DFT results

| crystal | symmetry | system | theory | remark | result |
|---|---|---|---|---|---|
| MgFeF4 | C2/c | Cl substituting for F (next to 1 Fe and 2 Mg), 1 in 16 | AM05 | - | M_tot per cell 16 μ_B; maximum local spin moment 3.350 μ_B |
| PtSSe | Cm | sheet, 1 layer | optB88-vdW | doubtful | electron affinity (EA) 4.24 eV |